Li2PdSb (F-43m, no. 216); r2SCAN+rVV10; crystal density: 6.38 g cm⁻³; energy relative to competing phases: -14 meV per atom; cohesive energy of the solid: 3.30 eV atom⁻¹; density of states at the Fermi level: 0.31 per eV per atom
diantimony trisulfide (Sb2S3) (Pnma, no. 62); the study of doping limits (r2SCAN+rVV10, against HSE06's band edges); EC − EF at the n-type doping limit: 0.52 eV; p-type doping limit relative to the valence band maximum: 0.28 eV; larger of the n-type and p-type doping limits: 0.52 eV
CuAu-ordered InGaSb2; r2SCAN; magnetic moment per atom: 0.00 μB per atom
CuSnPSe (R3m, no. 160); r2SCAN+rVV10; shear modulus G: 31 GPa; Young's modulus E: 81 GPa
Ag2InGaSe4 (I-4, no. 82); the study of doping limits (r2SCAN, against HSE06's band edges); EC − EF at the n-type doping limit: -0.029 eV; p-type doping limit relative to the valence band maximum: -0.03 eV
BaGa2As2 (P21/c, no. 14); HSE06 with spin-orbit coupling where it matters, at 300 K; density of states effective mass of holes calculated with the HSE06 hybrid functional: 1.50 m₀
Cs12Hg12GaSb11Se36 (Cm, no. 8); HSEsol; theoretical fundamental gap including spin–orbit effects: 1.62 eV; crystal density: 6.02 g cm⁻³; energy relative to competing phases: 47 meV per atom
I-Cu2MoS4 (I-42m), interstitial Cu; the study of a defect in HSE06 (with r2SCAN+rVV10's lattice and size correction); donor ionisation energy EC − ED calculated with HSE06: 0.57 eV; deepest defect transition level measured from the nearer of the VBM and CBM (HSE06): 0.57 eV
Cu2CdGeTe3Se (Cm, no. 8), interstitial F; the study of a defect (r2SCAN+rVV10, against HSE06's band edges); ΔHf of the defect at EF = E_VBM + Eg/2 in its most favorable growth limit: 0.99 eV; formation energy of the interstitial with the Fermi level at midgap, referenced to the pure element: -2.36 eV
NaLuS2 (R-3m); RPA on RPBE's orbitals, for r2SCAN+rVV10's lowest face; RPA surface energy: 0.59 J/m2
Pb7CdZr4Ti4O24 (Fmm2, no. 42); r2SCANh; magnetic moment per atom: 0.00 μB per atom
HfV2O6 (C2/m); r2SCAN+U; cell volume per atom: 13.6 A^3/atom
Sr2InReO6 (P21/c, no. 14); r2SCAN; formation energy per atom: -2.39 eV atom⁻¹
ZnPd7Se16O40 (P-1, no. 2); HSE06+D3; theoretical bandgap: 3.06 eV
Sr8InAl11O24Se2(111) slab (P-4, no. 81); r2SCAN (remark: may be polar); surface formation energy: 1.28 J/m2
rutile germanium(IV) oxide, Sb atom occupying a Ge lattice site; a hydrogen-like model (on r2SCAN's band mass) (remark: a hydrogen-like estimate); donor level below the CBM: 0.02 eV; trap depth of the deepest defect level, relative to the nearest band edge: 0.02 eV